Computed values

Within r2SCAN+rVV10, triclinic Au5SbS4 (P-1, no. 2) is found to have a volume of 23 Å³ per atom.